Si(100)-(2×1), with one H on each dimer atom, tricarbonyl(cycloheptatriene)molybdenum adsorbed, 1.18 nm² cell by r²SCAN+rVV10 → nearest-neighbour distance from the molecule's O to surface Si 3.36 Å